Computed values

* MgO [Fm-3m], Fe on Mg's site, charge 0, spin 2, about C2h symmetry, nucleus: Fe with 6 O at 2.12 to 2.15 Å, part of the defect and with the most spin: PBEsol on HSE06 geometries (remark: transition-metal guests' couplings missed their lab check; the orbital term is left out, and may be large) isotropic ⁵⁷Fe hyperfine coupling constant A_iso -17.6 MHz, anisotropic ⁵⁷Fe hyperfine coupling constant b (A∥ = a + 2b) 5.39 MHz
* monoclinic gallium sesquioxide, substitutional iron impurity at the gallium site neighboring a substitutional zirconium impurity at the gallium site, charge +1, spin 5/2, on the Ga site with 6 O at a mean 2.00 Å and the Ga site with 6 O at a mean 2.00 Å, about C1 symmetry, nucleus: Fe with 6 O at 1.92 to 2.18 Å, part of the defect and with the most spin: HSE06 hybrid DFT (remark: transition-metal guests' couplings missed their lab check; the orbital term is left out, and may be large) isotropic ⁵⁷Fe hyperfine coupling constant A_iso -20.9 MHz, anisotropic ⁵⁷Fe hyperfine coupling constant b (A∥ = a + 2b) 0.08 MHz
* tetragonal germanium(IV) oxide, substitutional iron impurity at the germanium site, charge -1, spin 5/2, about D2h symmetry, nucleus: Fe with 6 O at 1.96 to 1.99 Å, part of the defect and with the most spin: DD-PBE0 on HSE06 geometries (remark: transition-metal guests' couplings missed their lab check; the orbital term is left out, and may be large) isotropic ⁵⁷Fe hyperfine coupling constant A_iso -20.7 MHz, anisotropic ⁵⁷Fe hyperfine coupling constant b (A∥ = a + 2b) -0.05 MHz